First-principles data

r²SCAN predicts that ScZrZn in I4mm has a wavelength of the dip in R(λ) of 510 nm and a reflectance at the local minimum of the reflection spectrum of 52 %.